First-principles data

r2SCAN meta-GGA run on CuAu-ordered GaAlAs2 [P-4m2], Ni-on-Al substitution, ordered alloy finished: nickel Bader net charge at a total defect charge of 0 = 0.38 e, nickel Bader net charge at a total defect charge of -1 = 0.37 e, nickel Bader net charge at a total defect charge of -2 = 0.20 e